{"formula": "Ca₃Al₂N₄", "sg": "Pnna, No. 52", "xc": "DFT-r2SCAN", "electron effective mass along b [mₑ]": 0.38, "a-axis electron effective mass [mₑ]": 0.46, "electron mass parallel to the c-axis [mₑ]": 0.53}
{"formula": "Ca2HfZrN4", "sg": "P2/m", "xc": "DFT-r2SCAN", "electron effective mass at 12° from [101̄] [mₑ]": 0.31, "electron effective mass along b [mₑ]": 0.33, "electron effective mass at 10° from [101] [mₑ]": 0.34}
{"formula": "Mg₄Se₃S", "sg": "R3m, No. 160", "xc": "r²SCAN+rVV10", "in-plane (ab) electron effective mass [mₑ]": 0.24, "electron mass parallel to the c-axis [mₑ]": 0.23}
{"formula": "YP₃O₉", "sg": "P2₁/m, No. 11", "xc": "DFT-r2SCAN", "electron effective mass at 26° from [101] [mₑ]": 0.55, "electron effective mass along b [mₑ]": 0.56, "[101̄]-direction electron mass [mₑ]": 0.59}
{"formula": "BaFePuO₆", "sg": "P3̄1c, No. 163", "xc": "r²SCAN+U", "in-plane (ab) electron effective mass [mₑ]": 15, "electron mass parallel to the c-axis [mₑ]": 48}
{"formula": "BaAsSe₂F", "sg": "P1̄, No. 2", "xc": "r²SCAN+rVV10", "electron m* at 8° relative to the a axis [mₑ]": 0.37, "conduction-band effective mass at 8° to the b direction [mₑ]": 1.4, "electron effective mass perpendicular to the ab plane [mₑ]": 50}
{"formula": "Ca₂SnO₄", "sg": "P4₂/ncm, No. 138", "xc": "DFT-r2SCAN", "in-plane (ab) electron effective mass [mₑ]": 0.39, "electron mass parallel to the c-axis [mₑ]": 0.56}
{"formula": "RbPmMo2O8", "sg": "P-3m1", "xc": "DFT-r2SCAN", "in-plane (ab) electron effective mass [mₑ]": 1.1, "electron mass parallel to the c-axis [mₑ]": 7.3}
{"formula": "KAgS2O7", "sg": "P-1", "xc": "DFT-r2SCAN", "electron m* at 3° relative to the a axis [mₑ]": 0.47, "conduction-band effective mass at 10° to the b direction [mₑ]": 0.63, "electron effective mass perpendicular to the ab plane [mₑ]": 1.1}
{"formula": "P₃N₃Br₃F₃", "sg": "Cmc2₁, No. 36", "xc": "r²SCAN+rVV10", "a-axis electron effective mass [mₑ]": 1.1, "electron mass parallel to the c-axis [mₑ]": 1.2, "electron effective mass along b [mₑ]": 1.2}
{"formula": "RbBaPuO₄", "sg": "I4mm, No. 107", "xc": "DFT-r2SCAN", "in-plane (ab) electron effective mass [mₑ]": 6.0}
{"formula": "MnCr₂TeO₈", "sg": "Cmmm, No. 65", "xc": "r²SCAN+U", "electron mass parallel to the c-axis [mₑ]": 0.59, "electron effective mass along b [mₑ]": 0.76}